According to r2SCAN, neutral antisite Ti on the Ta sublattice (site 1 of 3) in Ti5Ta5W2 (C2/m) (calculated in a cell of 36 atoms) (remark: doubtful: the result may have an error that comes from the set-up or the analysis) has an average outward relaxation of the first-neighbor shell around the defect of 0.009 Å.
According to r2SCAN, a neutral vacancy on the Ag sublattice in CaYAgAl (F-43m) (calculated in a cell of 32 atoms) has an average outward relaxation of the first-neighbor shell around the defect of -0.024 Å and a max. displacement of host atoms of 0.058 Å.
According to r2SCAN+D3(BJ), a neutral vacancy on the Mo sublattice (next to 3 S and 3 Se) in MoVS3Se (P3m1) (calculated in a cell of 36 atoms) has an average outward relaxation of the first-neighbor shell around the defect of 0.008 Å and a max. displacement of host atoms of 0.169 Å.
At the r2SCAN level, neutral antisite Ti on the Hf sublattice in HfTiN (C2/m) (calculated in a cell of 36 atoms) shows an average outward relaxation of the first-neighbor shell around the defect of -0.033 Å and a max. displacement of host atoms of 0.036 Å.
According to r2SCAN, a neutral In-on-Au antisite in NiAuIn4 (P4/mmm) (24-atom cell) has an average outward relaxation of the first-neighbor shell around the defect of 0.097 Å and a max. displacement of host atoms of 0.098 Å.
According to r2SCAN, neutral antisite Ti on the Zr sublattice in ZrTiSn (P31m) (calculated in a cell of 27 atoms) has an average outward relaxation of the first-neighbor shell around the defect of -0.023 Å and a max. displacement of host atoms of 0.061 Å.
At the r2SCAN level, a neutral vacancy on the S sublattice in CsBiSTe (R3m) (calculated in a cell of 28 atoms) shows an average outward relaxation of the first-neighbor shell around the defect of -0.059 Å and a max. displacement of host atoms of 0.090 Å.
At the r2SCAN level, a neutral La vacancy in La2Ir4CuAs3 (P-4m2) (30-atom cell) shows an average outward relaxation of the first-neighbor shell around the defect of -0.025 Å and a max. displacement of host atoms of 0.096 Å.
At the r2SCAN level, a neutral vacancy on the As sublattice (site 1 of 2) in Ga3N2As (P3m1) (calculated in a cell of 36 atoms) shows an average outward relaxation of the first-neighbor shell around the defect of -0.442 Å and a max. displacement of host atoms of 0.669 Å.
At the r2SCAN level, a neutral vacancy on the Li sublattice (site 2 of 2) in gamma-Li3PS4 (calculated in a cell of 32 atoms) shows an average outward relaxation of the first-neighbor shell around the defect of -0.093 Å and a max. displacement of host atoms of 0.221 Å.
According to r2SCAN, a neutral Cu-on-As antisite in SrCaCu2As2 (P-3m1) (24-atom cell) has an average outward relaxation of the first-neighbor shell around the defect of 0.019 Å and a max. displacement of host atoms of 0.043 Å.
At the r2SCAN+D3(BJ) level, a neutral single vacancy (site 1 of 4) in P (Amm2) (calculated in a cell of 24 atoms) shows an average outward relaxation of the first-neighbor shell around the defect of -0.102 Å and a max. displacement of host atoms of 0.102 Å.